am-InGaZnO4, O atom (bonded to 3 In and 1 Ga; 2.92 Å from the defect) at an O vacancy (charge 0; the missing O was bonded to 3 In and 1 Ga; nearest metals Ga at 1.8 Å, In at 2.0 Å, In at 2.3 Å, In at 2.6 Å and Ga at 3.6 Å) by HSE06 on r²SCAN geometries (remark: such values missed their lab check; a learned potential made the glass; it may ionize in a larger cell) => C_Q(¹⁷O) -2.84 MHz